1. 2H-stannic sulfide in #164, free-standing 2D crystal, 3 layers: HSE06 ionization energy 7.25 eV; vs experiment: SnS2 (P-3m1): ionisation energy = 6.44 eV (single crystal, 300 K, slight surface contamination, possible band bending, XPS)
2. Al2SeS in #186, free-standing 2D crystal, 3 layers: HSE06@PBE (remark: doubtful) ionization energy 6.23 eV